Simulation summary

Compound  Symmetry  Case  Theory  Remark  Result
gas-phase dissociative electron attachment e⁻ + V(OMe)2 → V(OMe)⁻ + OCH3  -  -  B2GP-PLYP-D3(BJ)//ωB97X-D3(BJ)  not checked against measurements  thermochemical threshold at 0 K 4.27 eV
a-In–Ga–Zn–O with cation ratio In:Ga:Zn = 1:1:2  -  O atom (bonded to 1 Ga and 3 Zn; 3.95 Å from the defect) at interstitial H (charge -1; as a hydroxyl; nearest metals Ga at 2.3 Å, Zn at 2.4 Å, Zn at 2.5 Å, Zn at 2.5 Å and In at 3.1 Å)  LAK on r²SCAN geometries  such values missed their lab check; a learned potential made the glass; it may ionize in a larger cell; metals trap two of the electrons, and in HSE06 such forms are almost never as stable as charge +1  ¹⁷O NMR quadrupolar coupling parameter C_Q 1.29 MHz
hydrogen interstitial near the heterointerface of an amorphous ZrO2 film on amorphous Al2O3  -  2.8 Å into the amorphous ZrO2 from interface 1, bonded to 1 O at charge +1, bonded to 2 Zr at charge -1, Fermi level at the VBM of amorphous ZrO2, against H2 molecules  r2SCAN meta-GGA  one site in one model; its depth differs with its charge; not checked against measurements  formation energy of the +1 charge state -2.65 eV
reaction Al(N(CH3)3)* → Al* + N(CH3)3* on Rh(111) precovered with 9.9 AlCl per nm²  -  1.01 nm² cell  optB88-vdW//rev-vdW-DF2  the same calculation in rev-vdW-DF2 missed its lab check on clean surfaces' barriers; the layer rearranges into a higher form than its reference, and a lower one may exist; the saddle has no imaginary mode on a rigid slab; the surface itself rearranges  reverse Ea relative to isolated adsorbed products 0.88 eV
amorphous In-Ga-Zn oxide (In:Ga:Zn = 4:2:3)  -  O atom (bonded to 2 In and 2 Zn; 3.04 Å from the defect) at an O vacancy holding two H (charge 0; as two H on metals; the missing O was bonded to 2 In and 2 Ga; nearest metals Ga at 1.7 Å, Ga at 2.2 Å, In at 2.4 Å, In at 2.4 Å and Zn at 3.6 Å)  HSE06 on r²SCAN geometries  such values missed their lab check; a learned potential made the glass  ¹⁷O NMR quadrupolar coupling parameter C_Q -1.79 MHz
gas-phase dissociative electron attachment e⁻ + Si(CH2Ph)Cl3 → Si(CH2Ph)Cl2⁻ + Cl  -  -  ωB97M-V//ωB97X-D3(BJ)  not checked against measurements  thermochemical threshold at 0 K 2.34 eV
Mo(110), with half a layer of O in threefold hollows (2×1)  -  etch step *Mo + *OH + HCl(g) → *Mo-Cl + H2O(g) (HCl turning OH into H2O; once the site has reacted with 1 HCl), 1.12 nm² cell  RPBE//r²SCAN+rVV10  not checked against measurements; a better way to the gas may need less  overall barrier including desorption (largest rise from any state to a later one) 0.48 eV
T2-phase Ta5GeB2  -  r2SCAN structure  LAK  -  average carrier speed at the Fermi level 5.26 ×10⁵ m/s
solid Ti2(C4H10Se2)Cl8 (C4H10Se2 has SMILES CC[Se][Se]CC)  -  molecular crystal, space group P3121, 3 formula units per primitive cell  rev-vdW-DF2  -  mean distance between bonded titanium and chlorine atoms 2.327 angstrom; mean distance between bonded titanium and selenium atoms 2.819 angstrom; min. intermol. Cl-Cl dist. 3.28 angstrom; closest approach of selenium and chlorine atoms in different molecules 3.40 angstrom; closest approach of chlorine and hydrogen atoms in different molecules 2.82 angstrom
bixbyite In2O3  -  V_In, C2-symmetric In site, charge -3, no free-carrier scattering, 1e20 defects/cm³  r²SCAN + T-matrix and Boltzmann transport  this method missed its lab check on dopants that give free carriers; the defect's scattering is probably a little low; the change in the bonds probably reaches beyond the atoms calculated; a lower structure may have been missed; this charge state may not be the stable one  thermal conductivity (lattice part, 200 K) 15.1 W/mK; thermal conductivity (lattice part, 400 K) 7.87 W/mK; thermal conductivity (lattice part, 600 K) 5.56 W/mK
Y-doped tetragonal ZrO2 (P42/nmc, 6.25% cation substitution, 1.56% of O sites vacant for charge compensation) with dopants sequentially filling adjacent cation planes perpendicular to the b axis of the polar phase  -  stress-free, Zr30Y2O63 cell  r²SCAN+rVV10  this method missed its lab check  relative energy with respect to the ferroelectric Pca2_1 phase 3.7 meV per formula unit
the gas-phase dissociation SiHF2I⁻ → SiHFI + F⁻  -  -  ωB97M-V//ωB97X-D3(BJ)  not checked against measurements  D(0 K) 3.81 eV
Co/Si-terminated CoSi2(110) with adsorbed PF3  -  -  detailed balance with unit sticking on optB88-vdW//rev-vdW-DF2  the same calculation in rev-vdW-DF2 missed its lab check on binding energies  base-10 logarithm of the desorption rate constant in s⁻¹ at 200 °C 1.9; base-10 logarithm of the desorption rate constant in s⁻¹ at 300 °C 4.4; base-10 logarithm of the desorption rate constant in s⁻¹ at 400 °C 6.2
gas-phase dissociation PCl2(NEt2)⁻ → PCl2⁻ + NEt2  -  -  ωB97M-V//ωB97X-D3(BJ)  not checked against measurements  D(0 K) 2.28 eV
amorphous Ga2O3 (a-Ga2O3)  -  Ga atom (neighbours O at 1.88, 1.90, 1.90 and 1.99 Å; nearest metal Ga at 2.76 Å; 2.0 Å from the defect) at an O vacancy (charge +1; the missing O was bonded to 3 Ga; nearest metals Ga at 1.7 Å, Ga at 2.0 Å, Ga at 2.8 Å, Ga at 3.1 Å and Ga at 3.4 Å)  LAK on r²SCAN geometries  a learned potential made the glass; it may ionize in a larger cell; this form is never the stable one in HSE06  local s spin magnetization inside the PAW sphere 0.056 electrons; np↑ − np↓ within the atomic PAW sphere 0.037 electrons; d contribution to the atomic spin moment inside the PAW sphere 0.011 electrons
the reaction (CH3)3CNH2* → CH3C(CH2)(CH3)NH2* + H* on Cu(111)  -  -  harmonic transition-state theory on optB88-vdW//rev-vdW-DF2  the same calculation in rev-vdW-DF2 missed its lab check on barriers  200 °C forward rate constant, log10(k/s⁻¹) -2.8; 300 °C forward rate constant, log10(k/s⁻¹) -0.2; 400 °C forward rate constant, log10(k/s⁻¹) 1.7; lg(k_rev/s⁻¹) at 300 °C, site-normalised, unit coverages 7.0; log10 of the probability of reaction per surface impingement from the gas at 300 °C -9.0
V_Mo–H_ad complex, free-standing 2H-MoSe2 monolayer  -  -  r²SCAN+rVV10 + spin-orbit coupling  such values missed their lab check  (1-/2-) charge transition level above the VBM 1.74 eV; (1-/2-) charge transition level below the CBM -0.28 eV; (-1/-2) charge transition level relative to the vacuum level -3.74 eV
theta-Al2O3  -  interstitial fluorine atom, in the lowest form on its migration path  r2SCAN meta-GGA  not checked against measurements  relaxation volume for q = -1, EF at the VBM 9.9 Å3; ΔV_rel (q = -1, EF = EC) 2.7 Å3
dissociative electron attachment to gas-phase Fe(CO)4(OH2) producing Fe(CO)4⁻ and H2O  -  -  r²SCAN-D4//ωB97X-D3(BJ)  not checked against measurements; the double hybrid and the other functionals disagree  thermochemical threshold at 0 K -2.08 eV
gaseous V(NH2)2  -  name: diamidovanadium  ωB97X-D3(BJ)  -  ZPE 1.315 eV; harmonic frequency of the softest vibrational mode 119 cm-1; highest harmonic frequency ω_max 3643 cm-1
tetragonal LiPdH  P4/mmm  r2SCAN structure  PBEsol + Boltzmann transport with a constant mean free path  not checked against measurements  orbital magnetoresistance with the field perpendicular to the current (three-axis average, field × mean free path = 100 T nm) 0.18 %; orbital magnetoresistance with the field perpendicular to the current (three-axis average, field × mean free path = 1000 T nm) 9.6 %; longitudinal Lorentz-force magnetoresistance Δρ/ρ0 (three-axis mean, B × mean free path = 100 T nm) 0.013 %; longitudinal Lorentz-force magnetoresistance Δρ/ρ0 (three-axis mean, B × mean free path = 1000 T nm) 0.75 %
ZnCl(NSi2H6) → ZnCl + NSi2H6 (gas phase)  -  -  B2GP-PLYP-D3(BJ)//ωB97X-D3(BJ)  not checked against measurements  bond dissociation energy at 0 K 3.95 eV
amorphous SiO2 surface with an OH density of 4.1 nm⁻²  -  reaction MeSO3H → O3SMe* + H* (by O-H scission, opening one of the surface's Si-O bonds; MeSO3H = methanesulfonic acid), 1.45 nm² cell  r²SCAN+rVV10  this method missed its lab check on barriers; a lower path may exist; one patch of a glass that a learned potential made; the slab has a lower form  barrier height measured from the adsorbed state 1.22 eV; transition-state energy referenced to the reactants at infinite separation -0.02 eV
oxidation of the Ge–Ge bond in the Ge model cluster Ge(GeH3)2F-GeH3 by aqueous H2O2  -  3 further explicit waters, etchant at 1 mol/L, multistep oxidation  LC-ωPBE-D3(BJ)/SMD//B3LYP-D4  this method missed its lab check  ΔG(separated reactants → reactant complex) at 25 °C 29.6 kJ mol⁻¹; free energy of the adduct intermediate relative to the isolated reactants at 25 °C 77.6 kJ mol⁻¹; Gibbs free energy change from the free reactants to the second transition state (Ge–O bond forms as the Ge–Ge and O–O bonds break) at 25 °C 155.9 kJ mol⁻¹; product-complex free energy at 25 °C, referenced to the free reactants -345.7 kJ mol⁻¹